- beta-N₄Si₃ (P6₃/m), Siᵢ defect, spin magnetic moments of 1 and 0 μB in charge states -3 and -4, respectively, metastable in charge state -4: HSE06 (remark: an unsure charge correction; such values missed their lab check) emission FWHM at 0 K for hole capture in charge state -4 0.55 eV
- Si-I, nearest-neighbor Sn_Si–Pt_Si pair, N↑ − N↓ equivalent to 1 μB at q = +1 and 0 μB at q = 0: DD-r2SCAN (remark: the spin is unsure; such values missed their lab check) 0 K emission peak width (FWHM) for capture of a CBM electron by the +1 charge state 0.11 eV, emission FWHM at 0 K for hole capture in charge state 0 0.10 eV
- wurtzite GaN (P63mc), vacancy of Ga next to interstitial H, net spin 1 μB at charge +1 and 2 μB at charge 0: HSE06 (remark: the spin is unsure; may be a broken-symmetry spin state; such values missed their lab check) 0 K emission peak width (FWHM) for capture of a CBM electron by the +1 charge state 0.31 eV
- 4H-CSi, nearest-neighbor V_C–Cl_C pair, hh configuration (hexagonal C site + hexagonal C site), total magnetic moment 0 μB for q = +1 and 1 μB for q = 0: DD-r2SCAN (remark: such values missed their lab check) emission FWHM at 0 K for hole capture in charge state 0 0.49 eV